Simulation summary

compound & symmetry & case & theory & remark & result & expt. \\
\hline
IrP₃Si₃ & P2₁ & - & HSE06 + SOC & - & S (undoped, 900 K) -342 uV/K & - \\
tetragonal Bi₂O₂Se(103) with a tetragonal AlGaAs₂(100) [zincblende (110)] overlayer & - & - & r2SCAN+rVV10 with HSE06 band edges & - & conduction band discontinuity ΔE_c (positive if higher in AlGaAs₂) 1.61 eV & - \\
IrMn₄V₅ & P4/mmm & - & r2SCAN + SOC & - & local orbital moment on Ir for spin quantisation along the c axis 0.080 μ_B; orbital magnetic moment of iridium with spins along the a axis 0.085 μ_B & - \\
hcp holmium & - & - & PBE0 & 4f moments left out & local spin moment on Ho 0.39 μ_B & ordered moment 10 μB (hcp, for Ho, neutron diffraction) \\
Co₅Pt₆W & Cmmm & - & r2SCAN + SOC & - & orbital magnetic moment of tungsten with spins along the a axis 0.046 μ_B; local orbital moment on W for spin quantisation along the c axis 0.023 μ_B & - \\
H₁₃LiMg₄Os₂ & P6₃/mmc & - & DFT (r2SCAN) & - & absolute value of eQV_zz/h at the osmium nucleus 1.77 MHz; highest NQR transition frequency for Os 0.887 MHz & - \\
RbKS & Pnma & P on S's site & r2SCAN+rVV10 with HSE06 band edges & - & (0/+) donor level above the valence band 0.65 eV; (0/+) donor level below the conduction band 2.76 eV & - \\
MgNi14Ir & Amm2 & 193Ir Mössbauer spectrum & DFT (r2SCAN) & - & Ir quadrupole splitting 0.68 mm/s; electric field gradient V_zz at Ir 4.01 ×10²¹ V/m²; quadrupole asymmetry parameter for iridium 0.82 & - \\
monoclinic barium bismuthate & C2/m & F replacing O, site 8j at 0.04 0.26 0.3, in the growth that favours it most & r2SCAN with HSE06 band edges & further charges may be stable & formation energy E_f of the defect with charge +1 for a Fermi level at the top of the valence band 0.35 eV & - \\
amorphous Fe-B-Co (11 at.% B and 8 at.% Co, balance Fe) & - & - & DFT (r2SCAN) & a learned potential made the glass & Young's modulus E 142.446 GPa & - \\
AuLiO₈Yb₄ & Cmmm & - & DFT (r2SCAN) & - & electric field gradient V_zz at Au 30.0 ×10²¹ V/m²; quadrupole asymmetry parameter for gold 0.00 & - \\
MnO₇P₂ & P1̄ & - & r2SCAN + SOC & - & Mn orbital moment for magnetization along [−0.14 1 −0.35] -0.017 μ_B; Mn orbital moment for magnetization along [1 0.10 0.03] -0.017 μ_B & - \\
As₄Cu₂Sr₃Zn₂ & P3̄m1 & - & GW (G₀W₀@HSE06) & - & theoretical minimum direct band gap 0.79 eV & - \\
cubic BaZrO3 & Pm-3m & V on Zr's site & r2SCAN with HSE06 band edges & - & ZPL (h⁺ capture at q = 0) 2.56 eV; reorganisation energy λ for hole capture by a centre of charge 0 0.95 eV; mean phonon energy of the q → q + 1 hole-capture transition with q = 0 70 meV; E_em (radiative h⁺ capture, initial charge 0) 1.61 eV; full width at half maximum of the emission band at 300 K for hole capture at charge 0 0.65 eV & - \\
CrO₆Sr₂U & P2₁/c & - & r2SCAN+U & - & net spin moment 0.0 Bohr magnetons per atom & - \\
HgIr₂O₆ & C2/m & - & r2SCAN + SOC & - & Ir orbital moment for magnetization along [0.63 0 1] 0.053 μ_B & - \\